With r2SCAN, we obtain for monoclinic K$_{2}$O$_{7}$Se$_{2}$ (C2, #5) an energy of formation of -1.17 eV per atom. With r2SCAN+rVV10, we obtain for monoclinic K$_{3}$Ni$_{2}$O$_{6}$Sb (C2/m, #12) an energy of formation of -1.60 eV per atom. Calculations on orthorhombic Bi$_{2}$CsLiNaY (Pbcm, #57) with r2SCAN yield an energy of formation of -0.72 eV per atom. Calculations on trigonal B$_{2}$Co$_{2}$O$_{3}$Se$_{3}$ (P$\bar{3}$c1, #165) with r2SCAN+rVV10 yield an energy of formation of -1.14 eV per atom.